Calculated properties

an O vacancy with 2 Y substituting for 2 adjacent Hf near the monoclinic HfO₂(001)/amorphous SiO₂ interface (0.2 Å inside the m-HfO₂ layer, measured from interface 1) was studied in HSE06 (remark: one site in one model; the defect moves or rebonds away from this site; this method missed its lab check), where its trap level Et(0/-2) above EV of monoclinic HfO₂ equals 5.21 eV.